Calculated properties

With G0W0@ωB97X-D3(BJ)//ωB97X-D3(BJ), we obtain for gaseous Ni(CO)2(NMe3) (name: dicarbonyl(trimethylamine)nickel) (remark: not checked against measurements) a binding energy of occupied level 7 (counted from the highest, with levels of like energy grouped) of 13.7 eV, a binding energy of occupied level 8 (counted from the highest, with levels of like energy grouped) of 14.0 eV, a binding energy of occupied level 9 (counted from the highest, with levels of like energy grouped) of 14.0 eV, a binding energy of occupied level 10 (counted from the highest, with levels of like energy grouped) of 14.7 eV, a binding energy of occupied level 11 (counted from the highest, with levels of like energy grouped) of 14.8 eV and a binding energy of occupied level 12 (counted from the highest, with levels of like energy grouped) of 14.9 eV.
Calculations on gaseous LaCp2Br (name: bromobis(cyclopentadienyl)lanthanum) with G0W0@ωB97X-D3(BJ)//ωB97X-D3(BJ) (remark: not checked against measurements) yield a binding energy of occupied level 7 (counted from the highest, with levels of like energy grouped) of 12.6 eV, a binding energy of occupied level 8 (counted from the highest, with levels of like energy grouped) of 13.2 eV, a binding energy of occupied level 9 (counted from the highest, with levels of like energy grouped) of 13.4 eV, a binding energy of occupied level 10 (counted from the highest, with levels of like energy grouped) of 13.8 eV, a binding energy of occupied level 11 (counted from the highest, with levels of like energy grouped) of 17.6 eV and a binding energy of occupied level 12 (counted from the highest, with levels of like energy grouped) of 18.1 eV.
Calculations on gaseous ZrHCl (name: chlorohydridozirconium) with G0W0@ωB97X-D3(BJ)//ωB97X-D3(BJ) (remark: not checked against measurements) yield a binding energy of occupied level 7 (counted from the highest, with levels of like energy grouped) of 36.6 eV and a binding energy of occupied level 8 (counted from the highest, with levels of like energy grouped) of 37.8 eV.
Calculations on gaseous La(NH2)(NMe2)2 (name: amidobis(dimethylamido)lanthanum) with G0W0@ωB97X-D3(BJ)//ωB97X-D3(BJ) (remark: not checked against measurements) yield a binding energy of occupied level 7 (counted from the highest, with levels of like energy grouped) of 13.4 eV, a binding energy of occupied level 8 (counted from the highest, with levels of like energy grouped) of 14.6 eV, a binding energy of occupied level 9 (counted from the highest, with levels of like energy grouped) of 14.8 eV, a binding energy of occupied level 10 (counted from the highest, with levels of like energy grouped) of 14.9 eV, a binding energy of occupied level 11 (counted from the highest, with levels of like energy grouped) of 15.2 eV and a binding energy of occupied level 12 (counted from the highest, with levels of like energy grouped) of 19.2 eV.
With G0W0@ωB97X-D3(BJ)//ωB97X-D3(BJ), we obtain for gaseous FeCpMe(CO) (name: carbonyl(cyclopentadienyl)(methyl)iron) (remark: not checked against measurements) a binding energy of occupied level 7 (counted from the highest, with levels of like energy grouped) of 9.2 eV, a binding energy of occupied level 8 (counted from the highest, with levels of like energy grouped) of 9.3 eV, a binding energy of occupied level 9 (counted from the highest, with levels of like energy grouped) of 9.4 eV, a binding energy of occupied level 10 (counted from the highest, with levels of like energy grouped) of 9.5 eV, a binding energy of occupied level 11 (counted from the highest, with levels of like energy grouped) of 10.2 eV and a binding energy of occupied level 12 (counted from the highest, with levels of like energy grouped) of 10.6 eV.
With G0W0@ωB97X-D3(BJ)//ωB97X-D3(BJ), we obtain for gaseous BiMe2 (name: dimethylbismuth) (remark: not checked against measurements) a binding energy of occupied level 7 (counted from the highest, with levels of like energy grouped) of 16.9 eV, a binding energy of occupied level 8 (counted from the highest, with levels of like energy grouped) of 17.8 eV, a binding energy of occupied level 9 (counted from the highest, with levels of like energy grouped) of 21.8 eV and a binding energy of occupied level 10 (counted from the highest, with levels of like energy grouped) of 22.4 eV.
Calculations on gaseous SiOClBr (name: bromochlorooxosilicon) with G0W0@ωB97X-D3(BJ)//ωB97X-D3(BJ) yield a binding energy of occupied level 7 (counted from the highest, with levels of like energy grouped) of 14.1 eV, a binding energy of occupied level 8 (counted from the highest, with levels of like energy grouped) of 15.0 eV and a binding energy of occupied level 9 (counted from the highest, with levels of like energy grouped) of 17.5 eV.
With G0W0@ωB97X-D3(BJ)//ωB97X-D3(BJ), we obtain for gaseous MoF4Cl2 (name: dichlorotetrafluoromolybdenum) (remark: not checked against measurements) a binding energy of occupied level 7 (counted from the highest, with levels of like energy grouped) of 16.2 eV, a binding energy of occupied level 8 (counted from the highest, with levels of like energy grouped) of 16.2 eV, a binding energy of occupied level 9 (counted from the highest, with levels of like energy grouped) of 17.3 eV, a binding energy of occupied level 10 (counted from the highest, with levels of like energy grouped) of 18.2 eV, a binding energy of occupied level 11 (counted from the highest, with levels of like energy grouped) of 18.3 eV and a binding energy of occupied level 12 (counted from the highest, with levels of like energy grouped) of 19.1 eV.
With G0W0@ωB97X-D3(BJ)//ωB97X-D3(BJ), we obtain for gaseous WO2H(OiPr) (name: hydrido(isopropoxo)dioxotungsten) (remark: not checked against measurements) a binding energy of occupied level 7 (counted from the highest, with levels of like energy grouped) of 13.3 eV, a binding energy of occupied level 8 (counted from the highest, with levels of like energy grouped) of 13.5 eV, a binding energy of occupied level 9 (counted from the highest, with levels of like energy grouped) of 13.8 eV, a binding energy of occupied level 10 (counted from the highest, with levels of like energy grouped) of 14.3 eV, a binding energy of occupied level 11 (counted from the highest, with levels of like energy grouped) of 14.3 eV and a binding energy of occupied level 12 (counted from the highest, with levels of like energy grouped) of 14.7 eV.
With G0W0@ωB97X-D3(BJ)//ωB97X-D3(BJ), we obtain for gaseous BMe(OH)2 (name: dihydroxy(methyl)borane) a binding energy of occupied level 7 (counted from the highest, with levels of like energy grouped) of 15.4 eV, a binding energy of occupied level 8 (counted from the highest, with levels of like energy grouped) of 18.4 eV and a binding energy of occupied level 9 (counted from the highest, with levels of like energy grouped) of 19.3 eV.
Calculations on gaseous GaMe(NEt2) (name: (diethylamido)(methyl)gallium) with G0W0@ωB97X-D3(BJ)//ωB97X-D3(BJ) (remark: not checked against measurements) yield a binding energy of occupied level 7 (counted from the highest, with levels of like energy grouped) of 12.9 eV, a binding energy of occupied level 8 (counted from the highest, with levels of like energy grouped) of 13.4 eV, a binding energy of occupied level 9 (counted from the highest, with levels of like energy grouped) of 13.9 eV, a binding energy of occupied level 10 (counted from the highest, with levels of like energy grouped) of 14.3 eV, a binding energy of occupied level 11 (counted from the highest, with levels of like energy grouped) of 15.4 eV and a binding energy of occupied level 12 (counted from the highest, with levels of like energy grouped) of 15.8 eV.
With G0W0@ωB97X-D3(BJ)//ωB97X-D3(BJ), we obtain for gaseous AsHI (name: hydridoiodoarsenic) (remark: not checked against measurements) a binding energy of occupied level 7 (counted from the highest, with levels of like energy grouped) of 12.8 eV, a binding energy of occupied level 8 (counted from the highest, with levels of like energy grouped) of 18.6 eV, a binding energy of occupied level 9 (counted from the highest, with levels of like energy grouped) of 19.3 eV and a binding energy of occupied level 10 (counted from the highest, with levels of like energy grouped) of 22.1 eV.